Simulation summary

Ta (space group Im-3m), randomly placed Mg atoms on Ta sites, 12.0 per 100 lattice sites by r2SCAN on PBEsol geometries -> density of states at the Fermi level 1.0 states/(eV atom)
the aqueous reaction HF + H16GeSi9 (SMILES [SiH2]1[SiH]2[SiH2][SiH]3[SiH2][SiH]1[SiH2][SiH]([SiH2]2)[GeH2]3) → H17FGeSi9 (SMILES F[SiH]1[SiH2][SiH]2[SiH2][SiH]([GeH3])[SiH2][SiH]([SiH2]1)[SiH2]2), undissociated molecules at 1 mol/L in pure water, no explicit solvent by r2SCAN-D4/SMD//B3LYP-D4 (remark: checked against only a few measurements; the continuum hydrates HF too weakly) -> Gibbs energy of reaction at 25 °C -41.1 kJ/mol
4H-SiC(0001), otherwise H-terminated, reaction H(g) + SiH3* → SiH2* + H2(g) (abstraction by a radical) at a surface Si atom, H on an adjacent Si, 0.98 nm² surface cell by rev-vdW-DF2//r2SCAN+rVV10 (remark: r2SCAN+rVV10 missed its lab check on barriers; no saddle was found) -> overall barrier (largest rise from any state to a later one, desorption included) 0.05 eV
SiO2 (space group P42/mnm), cleavage on the (001) plane, rutile-type structure, cut between atomic planes 1.33 Å apart, with Si and O outermost on both sides by DFT (r2SCAN) -> traction (at a rigid opening of 0.15 Å) 47.7 GPa, traction (at a rigid opening of 0.3 Å) 71.0 GPa, traction (at a rigid opening of 0.45 Å) 78.4 GPa, traction (at a rigid opening of 0.6 Å) 76.4 GPa, traction (at a rigid opening of 0.8 Å) 66.1 GPa, traction (at a rigid opening of 1.05 Å) 49.6 GPa
initially clean Cu(111) with 9.1 F atoms added per nm², recoil ejection of Cu from the surface, Cu launched straight out along the surface normal, E_recoil = 5.908 eV, 9×Cu-Cu + 2×Cu-F bonds, 1.33 Å under the highest atom, A = 0.66 nm², T = 0 K, one run by r2SCAN molecular dynamics (remark: may be off, as the trajectory didn't conserve energy well) -> kinetic energy of the Cu along the normal (at 112.27 fs) 1.52 eV, kinetic energy of the Cu along the normal (at 135.15 fs) 1.08 eV, kinetic energy of the Cu along the normal (at 167.84 fs) 0.71 eV
O vacancy holding one H in amorphous Ga-Sn oxide (Ga:Sn = 1:1), EF at the CBM, chemical potentials referenced to ½O2 and ½H2 by HSE06 (relaxed in HSE06) (remark: a learned potential made the glass; not checked against measurements) -> standard deviation over sites of the formation energy (charge +1) 0.34 eV
aluminum nitride, Hf incorporated on the Al sublattice adjacent to Ca incorporated on the Al sublattice, charge -1, spin 1/2, about C1 symmetry, nucleus: Al with 4 N at 1.80 to 1.91 Å, 5.44 Å from the atom with the most spin by r2SCAN on HSE06 geometries (remark: the isotropic part lacks core polarization) -> isotropic ²⁷Al hyperfine coupling a 31.7 MHz, axial ²⁷Al hyperfine coupling b (A∥ = a + 2b) 1.26 MHz
amorphous Ga-Zn oxide (Ga:Zn = 1:1), O atom (bonded to 1 Ga and 2 Zn; 2.69 Å from the defect) at an O vacancy holding two H (charge 0; as two H on metals; the missing O was bonded to 2 Ga and 1 Zn; nearest metals Ga at 1.7 Å, Ga at 2.0 Å, Zn at 2.4 Å, Zn at 3.0 Å and Zn at 3.3 Å) by LAK on r2SCAN geometries (remark: such values missed their lab check; a learned potential made the glass) -> quadrupole coupling C_Q of ¹⁷O 4.85 MHz
near-surface H out-diffusion in Pt(111), 10.6 H/nm² adlayer (5 per cell), initial state: weakest-bound atom at its most stable site up to 2.15 Å deep, final state: at its most stable surface site, others adsorbed throughout by BEEF-vdW on rescaled rev-vdW-DF2 geometries (remark: not checked against measurements) -> overall barrier (without zero-point energy) 0.12 eV
gallium nitride, H interstitial adjacent to Sc incorporated on the Ga sublattice, charge state -1 by DFT (r2SCAN) -> Bader charge of Ga (mean over 2 atoms 3.4 Å from the defect's centre) 1.61 e, Bader charge of Ga (one atom 3.5 Å from the defect's centre) 1.61 e
atomic H overlayer on Mo(100), θ_H = 15.1 atoms/nm² by BEEF-vdW on rescaled rev-vdW-DF2 geometries (remark: the same calculation in rev-vdW-DF2 missed its lab check on pure metals) -> mean adsorption energy per H atom (H taken from gaseous ½ H2, negative if exothermic) -0.46 eV
beta-Ga2O3 (space group C2/m), Al on Ga's site next to Mg on Ga's site, in its lowest form at each charge by HSEsol (remark: the supercell may bias an open shell's anisotropy; not checked against measurements) -> lowest principal value of the elastic dipole (positive if it expands the crystal) (charge +1, Fermi level at the valence band top) -0.5 eV, middle principal value of the elastic dipole (positive if it expands the crystal) (charge +1, Fermi level at the valence band top) 2.8 eV, highest principal value of the elastic dipole (positive if it expands the crystal) (charge +1, Fermi level at the valence band top) 4.3 eV
As dangling bond backed by one each of Al, Ga and In, with an Cl atom added, near the interface of Al2O3 on As-terminated In0.5Ga0.5As(001), interface 1 (Al2O3 on the upper As-terminated In0.5Ga0.5As(001) face), 1.1 Å into the In0.5Ga0.5As by hybrid DFT (HSE06) (remark: one site in one model; the passivant doesn't stay bonded at the defect; the defect moves or rebonds away from this site) -> net spin moment (charge state 0) 0.00 μB, length of the Cl atom's shortest bond, to Al (charge state 0) 2.298 Å, intrinsic atomic orbital (IAO) charge of the Cl atom (charge state 0) -0.30 e
reaction Al(CH3CH(CH2)CH3)(Cp)* → Al(Cp)* + CH3CH(CH2)CH3* on Al-terminated NiAl(100) by harmonic transition-state theory on RPBE//rev-vdW-DF2 (remark: an adsorbate's ring lies on the surface, and has nearly left its metal) -> log10 of the forward rate constant in s⁻¹ (200 °C) 3.4, log10 of the forward rate constant in s⁻¹ (300 °C) 5.0, log10 of the forward rate constant in s⁻¹ (400 °C) 6.1, log10 of the backward rate constant in s⁻¹ (300 °C, per site at unit coverages) 3.4
reaction ScCp2Cl* → ScCp2* + Cl* on Al/Sc-terminated Al3Sc(111) precovered with 10.3 Sc per nm², surface cell area 2.03 nm² by rev-vdW-DF2 (remark: this method missed its lab check on clean surfaces' barriers; the program warned about an electronic state; an adsorbed state may be short-lived; it may split as it lands) -> activation barrier from the adsorbed reactant 0.13 eV
Si(111), with one OH on each top Si atom, recoil ejection of Si from the surface, kick along the outward normal to the Si atom, which has 4 Si-Si bonds to the surface and lies 2.92 Å below the highest atom, 1.15 nm² cell at 0 K by PBEsol on r2SCAN geometries (remark: the same calculation in r2SCAN missed its lab check on differences between elements' cohesive energies) -> frozen-atom removal energy (to take neutral Si far away with every atom frozen) 8.94 eV
HBr/SnO2(110) (rutile, 4.7 molecules nm⁻² adsorbed on the clean surface), 1.29 nm² surface cell by r2SCAN+rVV10 (remark: sensitive to the slab's thickness) -> mean Bader charge (added Br bonded to 1 Sn) -0.50 e, mean Br-Sn bond length (added Br bonded to 1 Sn) 2.584 Å
amorphous In-Zn mixed oxide with a molar In-to-Zn ratio of 5:1, O atom (bonded to 4 In; 3.35 Å from the defect) at interstitial H (charge -1; as a hydroxyl; nearest metals Zn at 2.5 Å, In at 2.6 Å, In at 2.9 Å, In at 2.9 Å and In at 3.0 Å) by HSE06 on r2SCAN geometries (remark: such values missed their lab check; a learned potential made the glass; it may ionize in a larger cell; metals trap two of the electrons, and in HSE06 such forms are almost never as stable as charge +1) -> quadrupole coupling C_Q of ¹⁷O -1.89 MHz
vacuum-separated HfO2 (101) slab containing 8 cation planes and constructed from the non-centrosymmetric orthorhombic structure (space group Pca2_1), polar axis [001], NH3-covered surfaces (1 NH3/36 Å² each) by LDA on r2SCAN+rVV10 geometries (remark: not checked against measurements; includes the effect of the field from its faces' net charge; the bare film is only metastable; it may have no barrier to the lower form; only metastable) -> energy change from the bare film (per NH3 taken up, negative if favorable) -1.995 eV
reaction Zr(CH3CH(CH2)CH3)Cp2Cl* → Zr(CH3C(CH2)CH3)Cp2Cl* + H* on Al-terminated D023-ZrAl3(110) by r2SCAN+rVV10//rev-vdW-DF2 (remark: this method puts whole depositions too far uphill) -> reaction energy (each species adsorbed separately) 0.02 eV
α-alumina (space group R-3c), N incorporated on the O sublattice adjacent to Ge incorporated on the Al sublattice, charge -1, spin 1/2, about C1 symmetry, nucleus: O with 3 Al at 1.79 to 1.91 Å, 2.39 Å from the atom with the most spin by r2SCAN on HSE06 geometries (remark: this charge is never the stable one; in a test radical the isotropic part was over 25% off the all-electron value) -> isotropic ¹⁷O hyperfine coupling a -88.2 MHz, axial ¹⁷O hyperfine coupling b (A∥ = a + 2b) -14.5 MHz
Ti2AlN (space group P63/mmc), interstitial Pd by DFT (r2SCAN) -> Bader charge of Pd -3.09 e, magnetic moment of Pd 0 μB, relaxation volume 14.7 Å³, shortest Pd-Al distance 2.24 Å, shortest Pd-Ti distance 2.82 Å
Cl* on Ni/Si-terminated NiSi(111) with 2.6 PF3* per nm², surface cell area 1.16 nm² by optB88-vdW//rev-vdW-DF2 (remark: the same calculation in rev-vdW-DF2 missed its lab check on clean surfaces) -> adsorption energy (negative if bound) -3.91 eV, change in adsorption energy from the clean surface (positive if weaker) -0.09 eV
amorphous 1:3:6 indium-gallium-zinc oxide, O atom (bonded to 1 Ga and 3 Zn; 2.94 Å from the defect) at an O vacancy with one H 2.9 Å away (charge -1; as H on metal; the missing O was bonded to 1 Ga and 2 Zn; the metals nearest to the vacant site are Ga at 1.5 Å, Zn at 1.7 Å, Zn at 1.8 Å, Zn at 2.7 Å and Ga at 3.3 Å) by DFT (r2SCAN) (remark: such values missed their lab check; a learned potential made the glass; metals trap two of the electrons, and in HSE06 such forms are almost never as stable as charge +1) -> quadrupole coupling C_Q of ¹⁷O -2.33 MHz, field-gradient asymmetry η 0.83